{"compound": "densified amorphous SiO2", "system": "reaction Si-O + NH3 → Si-NH2 + H-O of one molecule with one Si-O bond, at one 1.62 Å bond picked as typical, with the attacked Si bonded to 4 O, and the leaving O to 2 Si at an angle of 125° to the bond", "method": "r2SCAN+rVV10", "remark": "not checked against measurements; the glass is a bond-switching model; other bonds change too", "energy of the pre-reaction complex relative to the gas-phase molecule and the bare glass [eV]": 0.87}